DFT results

* CoCu2Al2 (No. 44): MACE-MPA-0 (machine-learned potential) E_form -0.1 eV atom⁻¹
* Ag2CuSn (Pmm2): PET-OMat-S (machine-learned potential) E_form 0.0 eV atom⁻¹
* MgCdGe2O4 (No. 6): r2SCAN E_form -1.6 eV atom⁻¹
* ZrGe3Si2N8 (No. 6): r2SCAN E_form -0.7 eV atom⁻¹
* ScTl2GaSe4 (P2/m): PET-OMat-S (machine-learned potential) E_form -0.8 eV atom⁻¹
* CdSnO2 (No. 99): rev-vdW-DF2 E_form -1.1 eV atom⁻¹
* Co2ZrTi2 (No. 139): r2SCAN (remark: doubtful: it includes the strain energy of another functional's geometry) E_form 0.1 eV atom⁻¹
* CrGe2Se3 (No. 71): PBEsol E_form -0.2 eV atom⁻¹